DFT results

Q: What does HSE give for a neutral O interstitial in LaIrZn11 in P-1 (26-atom cell, from the pure elements) (remark: doubtful: it includes the strain energy of another functional's geometry)?
A: The E_f is -2.06 eV.

Task: estimate the GGA-PBEsol result for a neutral Ti vacancy in TiPbO4 in I41md (24-atom cell, from the pure elements) (remark: doubtful: the cell's symmetry or starting geometry may have kept it from a lower structure).
Answer: E_f 15.40 eV